compound	space group	case	theory	remark	result
RuMoS5	I4mm	-	LAK	doubtful: it includes the strain energy of another functional's geometry	energy of formation 0.09 eV per atom
CdZnF4	Cmmm	-2% uniaxial strain along [100]	DFT-PBEsol	-	longest distance from F to its first shell of neighbours 2.228 Å; mean transverse strain 0.618 %